DFT results

Nb2CoAlS2 (niobium cobalt aluminum sulfide) in Pm, No. 6; GGA-PBEsol; density of states N(E) averaged over approximately EF ± 0.2 eV 0.370 states/eV per atom